Computed values

r²SCAN gives AsCa5Cl7 (space group R-3m) a computed EP at the smallest direct gap of 1.47 eV.
r²SCAN predicts that FeH6Sr2 (space group Fm-3m) has a computed EP at the smallest direct gap of 0.00 eV and a computed absorption onset offset E_onset − Eg of 0.61 eV.
r2SCAN+rVV10 gives AsBaK (space group F-43m) a computed EP at the smallest direct gap of 0.04 eV.
r2SCAN+rVV10 gives vacancy-ordered double perovskite Cs2TeBr6 (space group Fm-3m) a computed EP at the smallest direct gap of 1.68 eV and a computed absorption onset offset E_onset − Eg of 0.28 eV.